r2SCAN run on bismuth scandium sulfide (BiSc3S6) (space group P2_1/m), (10-1) face, outermost layer S, subsurface Sc, from the bulk band edges finished: ionization potential (IP) = 6.0 eV
HSE06 run on SrW2O6 (space group C2/m), (001) surface, ending in half a plane of Sr over 3 O, from the bulk band edges finished: ionization potential (IP) = 2.7 eV
r2SCAN run on CaBiO(PO4) (space group P-1), (100) face, outermost layer BiO2, subsurface O, from the bulk band edges finished: ionization potential (IP) = 6.0 eV
r2SCAN run on barium samarium platinum oxide (BaSm2PtO5) (space group P4/mbm), (100) face, outermost layer Sm, subsurface 2 O, from the bulk band edges (remark: 4f levels left out) finished: ionization potential (IP) = 3.5 eV
r2SCAN+U run on (021)-oriented β-RbMnCl3·2H2O surface, outermost layer ClH, subsurface RbMnClH2O2, from the bulk band edges finished: ionization potential (IP) = 6.3 eV
HSE06 run on Ca3IrO6 (space group P21/c), (001) surface, ending in O over O and CaIr, from the bulk band edges finished: ionization potential (IP) = 6.0 eV
HSE06 run on (110)-oriented C12H8N4S4Zn surface (space group C2/c), outermost layer H, subsurface S (out of CS), S, C (out of CS), S and C, from the bulk band edges finished: ionization potential (IP) = 6.2 eV
HSE06 run on strontium tin oxide (Sr6SnO8) (space group Fm-3m), (100) face, outermost layer Sr2SnO4, subsurface O, from the bulk band edges finished: ionization potential (IP) = 5.2 eV
r2SCAN+rVV10 run on barium strontium titanium selenide (BaSrTiSe4) (space group P2_1/m), (010) face, outermost layer Se, subsurface BaSrTiSe2, from the bulk band edges finished: ionization potential (IP) = 6.0 eV
r2SCAN+rVV10 run on yttrium ruthenium iodide (Y6RuI10) (space group P-1), (011) face, outermost layer I, subsurface I, I, Y, Y and Y, from the bulk band edges finished: ionization potential (IP) = 4.1 eV
HSE06 run on Cs2CeCl6 (space group P-3m1), (10-10) surface, ending in CsCl over 2 Cl, from the bulk band edges finished: ionization potential (IP) = 7.4 eV
r2SCAN run on scandium iron silicide (ScFe2Si2) (space group Pbcm), (100) face, outermost layer Si, subsurface Fe, from the bulk band edges finished: ionization potential (IP) = 5.1 eV
HSE06 run on Zn2GeSiN4 (space group I-4), (110) surface, ending in N over ZnSi, from the bulk band edges finished: ionization potential (IP) = 7.1 eV
HSE06 run on (311)-oriented half-Heusler TaCoSn surface (space group F-43m), outermost layer Sn, subsurface Ta, from the bulk band edges finished: ionization potential (IP) = 5.1 eV
r2SCAN run on (102)-oriented EuBi2O4I surface (space group P4/mmm), outermost layer O, subsurface O and EuBi2I, from the bulk band edges finished: ionization potential (IP) = 5.8 eV
HSE06 run on gallium aluminum phosphide (GaAl2P3) (space group Cc), (010) face, outermost layer GaAlP2, subsurface Al2P2, from the bulk band edges finished: ionization potential (IP) = 6.0 eV
HSE06 run on (001)-oriented alpha-YSF surface (space group P4/nmm), outermost layer S, subsurface Y, from the bulk band edges finished: ionization potential (IP) = 7.2 eV
HSE06 run on (001)-oriented Sr3V2H2O5 surface (space group Immm), outermost layer O, subsurface Sr, from the bulk band edges finished: ionization potential (IP) = 3.1 eV
HSE06 run on strontium bismuth tantalum oxide (SrBi2Ta2O9) (space group I4/mmm), (001) face, outermost layer 2 O, subsurface Ta, from the bulk band edges finished: ionization potential (IP) = 7.5 eV
HSE06 run on magnesium indium aluminum fluoride (MgInAlF6) (space group P312), (0001) face, outermost layer half a plane of In, subsurface 3 F, from the bulk band edges finished: ionization potential (IP) = 6.6 eV
r2SCAN run on (001)-oriented TeO2 surface (space group C2), outermost layer half a plane of O, subsurface O and Te, from the bulk band edges finished: ionization potential (IP) = 5.8 eV
HSE06 run on potassium manganese arsenide (KMnAs) (space group P4/nmm), (001) face, outermost layer K, subsurface As, from the bulk band edges (remark: The ionisation energy lies outside the usual range, so it may be wrong) finished: ionization potential (IP) = 1.8 eV
r2SCAN+rVV10 run on C12H12Dy2N2O16 (space group P-1), (100) surface, ending in H (out of CH2O) over CH, H (out of HN), H, H, half a plane of O, H, N (out of HN), C (out of CH) and C, from the bulk band edges (remark: 4f levels left out) finished: ionization potential (IP) = 5.7 eV
HSE06 run on calcium manganese fluoride (CaMnF5) (space group C2/c), (10-2) face, outermost layer F, subsurface CaMnF3, from the bulk band edges finished: ionization potential (IP) = 7.8 eV